| Compound | Symmetry | System | Method | Remark | Result |
|---|---|---|---|---|---|
| NTa2 | P-3m1 | (10-10) single crystal, in-plane transport perpendicular to [-12-10], fully diffuse surface scattering (p = 0) | r²SCAN + a Boltzmann size-effect model | not checked against measurements; its bulk resistivity comes from a calculation that missed its lab check | resistivity of a 5 nm wide square wire at 295 K 27.1 μΩ-cm; resistivity of a 10 nm wide square wire at 295 K 19.4 μΩ-cm; resistivity of a 20 nm wide square wire at 295 K 15.8 μΩ-cm |
| Ru2Al3 | I4/mmm | (101) top surface, current in that plane and perpendicular to [010], single crystal with fully diffuse surfaces | r²SCAN + a Boltzmann size-effect model | not checked against measurements; its bulk resistivity comes from a calculation that missed its lab check | resistivity of a 5 nm wide square wire at 295 K 99.3 μΩ-cm; resistivity of a 10 nm wide square wire at 295 K 58.6 μΩ-cm; resistivity of a 20 nm wide square wire at 295 K 38.6 μΩ-cm |
| L12 Pd3Sc | Pm-3m | (111)-oriented single crystal, current direction [10-1], completely diffuse boundary scattering at the surfaces | r²SCAN + a Boltzmann size-effect model | not checked against measurements; its bulk resistivity comes from a calculation that missed its lab check | resistivity of a 5 nm wide square wire at 295 K 42.3 μΩ-cm; resistivity of a 10 nm wide square wire at 295 K 27.5 μΩ-cm; resistivity of a 20 nm wide square wire at 295 K 19.5 μΩ-cm |
| CrB-type CaSi | - | (100)-oriented single crystal, current direction [001], completely diffuse boundary scattering at the surfaces | r²SCAN + a Boltzmann size-effect model | not checked against measurements; its bulk resistivity comes from a calculation that missed its lab check | resistivity of a 5 nm wide square wire at 295 K 51.8 μΩ-cm; resistivity of a 10 nm wide square wire at 295 K 38.0 μΩ-cm; resistivity of a 20 nm wide square wire at 295 K 30.8 μΩ-cm |
| CaNNi | P4_2/mmc | orientation-averaged, single crystal, diffuse surface scattering (p = 0) | PBEsol + a Boltzmann size-effect model | not checked against measurements; its bulk resistivity comes from a calculation that missed its lab check | resistivity of a 5 nm wide square wire at 295 K 279 μΩ-cm; resistivity of a 10 nm wide square wire at 295 K 156 μΩ-cm; resistivity of a 20 nm wide square wire at 295 K 93.6 μΩ-cm; resistivity of a 50 nm wide square wire at 295 K 55.4 μΩ-cm |
| Al5Ni2Zr | I4/mmm | (100)-oriented single crystal, current direction [010], completely diffuse boundary scattering at the surfaces | r²SCAN + a Boltzmann size-effect model | not checked against measurements; its bulk resistivity comes from a calculation that missed its lab check | resistivity of a 5 nm wide square wire at 295 K 34.1 μΩ-cm; resistivity of a 10 nm wide square wire at 295 K 22.6 μΩ-cm; resistivity of a 20 nm wide square wire at 295 K 16.7 μΩ-cm |
| MAX-phase AlNTi2 | - | orientation-averaged, single crystal, diffuse surface scattering (p = 0) | r²SCAN + a Boltzmann size-effect model | not checked against measurements; its bulk resistivity comes from a calculation that missed its lab check | resistivity of a 5 nm wide square wire at 295 K 46.3 μΩ-cm; resistivity of a 10 nm wide square wire at 295 K 32.0 μΩ-cm; resistivity of a 20 nm wide square wire at 295 K 24.9 μΩ-cm; resistivity of a 50 nm wide square wire at 295 K 20.8 μΩ-cm |
| orthorhombic BMo | - | orientation-averaged, single crystal, diffuse surface scattering (p = 0) | RPBE + a Boltzmann size-effect model | not checked against measurements; its bulk resistivity comes from a calculation that missed its lab check | resistivity of a 5 nm wide square wire at 295 K 29.6 μΩ-cm; resistivity of a 10 nm wide square wire at 295 K 21.8 μΩ-cm; resistivity of a 20 nm wide square wire at 295 K 17.9 μΩ-cm; resistivity of a 50 nm wide square wire at 295 K 15.7 μΩ-cm |
| W | - | (111) single crystal, in-plane transport perpendicular to [10-1], fully diffuse surface scattering (p = 0) | r²SCAN + a Boltzmann size-effect model | not checked against measurements | resistivity of a 5 nm wide square wire at 295 K 21.7 μΩ-cm; resistivity of a 10 nm wide square wire at 295 K 13.2 μΩ-cm; resistivity of a 20 nm wide square wire at 295 K 8.95 μΩ-cm |
| Pd2Si2Y | I4/mmm | (111)-oriented single crystal, current direction [1-10], completely diffuse boundary scattering at the surfaces | r²SCAN + a Boltzmann size-effect model | not checked against measurements; its bulk resistivity comes from a calculation that missed its lab check | resistivity of a 5 nm wide square wire at 295 K 47.9 μΩ-cm; resistivity of a 10 nm wide square wire at 295 K 34.9 μΩ-cm; resistivity of a 20 nm wide square wire at 295 K 27.8 μΩ-cm |
| B2 MgAg | Pm-3m | averaged over orientations, single crystal with fully diffuse surfaces | RPBE + a Boltzmann size-effect model | not checked against measurements; its bulk resistivity comes from a calculation that missed its lab check | resistivity of a 5 nm wide square wire at 295 K 22.6 μΩ-cm; resistivity of a 10 nm wide square wire at 295 K 13.3 μΩ-cm; resistivity of a 20 nm wide square wire at 295 K 8.55 μΩ-cm; resistivity of a 50 nm wide square wire at 295 K 5.68 μΩ-cm |
| AlCTa2 MAX phase | P6_3/mmc | orientation-averaged, single crystal, diffuse surface scattering (p = 0) | PBEsol + a Boltzmann size-effect model | not checked against measurements; its bulk resistivity comes from a calculation that missed its lab check | resistivity of a 5 nm wide square wire at 295 K 68.2 μΩ-cm; resistivity of a 10 nm wide square wire at 295 K 44.8 μΩ-cm; resistivity of a 20 nm wide square wire at 295 K 33.0 μΩ-cm; resistivity of a 50 nm wide square wire at 295 K 26.1 μΩ-cm |